DFT results

formula	symmetry	case	theory	ionization potential (IP) [eV]
Cu2ZnGeTeS3(20-1) surface	Cm	Ge-terminated, with 2 S beneath, from the bulk band edges	HSE	5.60